DFT results

SrCe3Hg4 (Im-3m) / HISS / calculated VBM–CBM gap 0.00 eV
Co2Zn2Si (P-3m1) / DFT (PBEsol) / bulk modulus 160 GPa
CsKSe (F-43m) / DFT (LDA) / atomic volume 40.3 A^3/atom
Ni2CuIn (I4/mmm) / N12 / formation enthalpy -0.16 eV atom⁻¹
BaSr2MgO (P4/mmm) / WC / DOS near EF (about ±0.2 eV) 0.549 states/eV per atom
Ag2GaBTe4 (I-4) / DFT (r2SCAN) / atomic volume 27.5 A^3/atom
IO2F (Cc), +3% biaxial strain in the (010) plane, other dimensions held / rVV10 / wavenumber of the lowest-lying optical phonon at the Brillouin zone centre (negative if imaginary) 75.68 cm^-1
PrIrPt (Imma) / DFT (PBEsol) / DOS near EF (about ±0.2 eV) 2.540 states/eV per atom / DOS spin polarization near EF 72.34 % / largest single-site spin moment (m_max) 2.002 Bohr magnetons
LaMoN3 (Pmc2_1), under uniaxial strain of +0.8% in the [010] direction / DFT (PBEsol) / wavenumber of the lowest-lying optical phonon at the Brillouin zone centre (negative if imaginary) -120.3 cm^-1
ZrAuZn2 (F-43m) / DFT (PBEsol) / intrinsic resistivity at 300 K 37.1 μΩ-cm
Ga5PAsSb3 (R3m), lattice fixed to that of Al5PAsSb3 / DFT (r2SCAN) / DOS near EF (about ±0.2 eV) 0.026 states/eV per atom
Ti2S3Te (P3m1) / r2SCAN+rVV10 / formation enthalpy -1.40 eV atom⁻¹